First-principles data

With harmonic phonons in HSE06 (as a correction to r²SCAN's, with PBEsol+U's Born charges), we obtain for SrFe2O4 [Pnma] (element: Sr) a root-mean-square displacement of Sr along one axis at 0 K by HSE06 of 0.0366 Å and a root-mean-square displacement of Sr along one axis at 298 K by HSE06 of 0.069 Å.